{"formula": "(110)-oriented tetragonal Mg4Ag5Bi surface", "sg": "P4/mmm, No. 123", "case": "film thickness 7.1 Å", "xc": "LDA", "vacuum work function [eV]": 4.0}
{"formula": "(11-20)-oriented hexagonal CsPo surface", "sg": "P63/mmc, No. 194", "case": "film thickness 6.2 Å", "xc": "r2SCAN", "remark": "doubtful", "vacuum work function [eV]": 1.9}
{"formula": "(010)-oriented monoclinic BaRh2Si2 surface", "sg": "P21/c, No. 14", "case": "film thickness 13.3 Å", "xc": "PBEsol", "vacuum work function [eV]": 3.6}
{"formula": "TiPdIn", "case": "slab model of the (10-10) surface, about 8 Å thick, with magnesium in place of the outermost indium", "xc": "TM", "vacuum work function [eV]": 4.0}
{"formula": "Zr2PtSi2Ge", "case": "slab model of the (100) surface, thickness t ≈ 8 Å (ordered-cell indices), Ta substitution at the outermost Ge sites", "xc": "r2SCAN", "vacuum work function [eV]": 4.1}
{"formula": "Ta2MoS5Se", "case": "2D form", "xc": "rev-vdW-DF2", "remark": "doubtful", "vacuum work function [eV]": 6.0}
{"formula": "Pd4Ni", "case": "slab model of the (001) surface, ~9 Å thick ({100} of the parent cubic lattice), outermost Pd replaced by Li", "xc": "SCAN+rVV10", "vacuum work function [eV]": 3.1}
{"formula": "NbRh3", "sg": "Pm-3m", "case": "(111) surface, 6.7 Å film", "xc": "mBEEF", "vacuum work function [eV]": 5.0}
{"formula": "Y2Pd4Sn", "sg": "R-3m", "case": "(10-11) surface, 11.6 Å film", "xc": "r2SCAN", "vacuum work function [eV]": 3.3}
{"formula": "ZrNbSe4", "case": "sheet", "xc": "HSE06", "vacuum work function [eV]": 5.1}
{"formula": "RuB2", "sg": "Pmmn", "case": "(100) surface, 5.7 Å film", "xc": "PBEsol", "vacuum work function [eV]": 5.2}
{"formula": "HfZrSbAs", "sg": "P-3m1", "case": "(11-20) surface, 5.8 Å film", "xc": "r2SCAN", "vacuum work function [eV]": 4.1}
{"formula": "PtNiO2", "case": "slab model of the (11-20) surface, thickness t ≈ 7 Å (ordered-cell indices), Cr substitution at the outermost Ni sites", "xc": "r2SCAN", "vacuum work function [eV]": 4.2}
{"formula": "(100)-oriented tetragonal NbNiSi2 surface", "sg": "P4/nmm, No. 129", "case": "film thickness 8.9 Å", "xc": "HSE06", "remark": "doubtful", "vacuum work function [eV]": 4.6}
{"formula": "Nb2Co2In", "sg": "P4/mbm", "case": "(101) surface, 5.6 Å film", "xc": "PBEsol", "vacuum work function [eV]": 4.0}
{"formula": "Pd6Ga8Al", "sg": "R-3", "case": "(0001) surface, 10.3 Å film", "xc": "BLYP", "vacuum work function [eV]": 4.0}
{"formula": "V2Pd2C", "sg": "R-3m", "case": "(10-11) surface, 9.8 Å film", "xc": "r2SCAN", "vacuum work function [eV]": 4.3}
{"formula": "(100)-oriented tetragonal Mg5Sc3 surface", "sg": "I4/mmm, No. 139", "case": "film thickness 10.0 Å", "xc": "PBEsol", "vacuum work function [eV]": 3.6}
{"formula": "LaCoGe2", "sg": "Cmcm", "case": "(001) surface, 10.5 Å film", "xc": "r2SCAN", "vacuum work function [eV]": 3.8}
{"formula": "(100)-oriented tetragonal Ni6SnTe2 surface", "sg": "I4mm, No. 107", "case": "film thickness 5.6 Å", "xc": "HSE12s", "vacuum work function [eV]": 4.6}
{"formula": "Cr2B", "sg": "I4/mcm", "case": "(101) surface, 6.5 Å film", "xc": "r2SCAN", "vacuum work function [eV]": 4.3, "measured": "Cr2B (phase not stated): work function = 2.46 eV (thermionic emission)"}
{"formula": "(100)-oriented orthorhombic Ti3In surface", "sg": "Pmmn, No. 59", "case": "film thickness 11.8 Å", "xc": "r2SCAN", "vacuum work function [eV]": 4.3}
{"formula": "(10-11)-oriented rhombohedral FePt4 surface", "sg": "R-3m, No. 166", "case": "film thickness 4.7 Å", "xc": "r2SCAN", "vacuum work function [eV]": 5.5}
{"formula": "(10-11)-oriented hexagonal YMn6Ge6 surface", "sg": "P6/mmm, No. 191", "case": "film thickness 7.7 Å", "xc": "LDA", "vacuum work function [eV]": 4.3}